Computed values

At the r2SCAN, from the optical spectrum level, BaPtP (P213) shows a plasma energy of the free electrons of 1.69 eV.
At the evGW0 level, half-Heusler LiMgBi shows a calculated band gap of 1.2 eV. In experiments on LiMgBi (F-43m), the band gap is 0.4 eV (antifluorite type).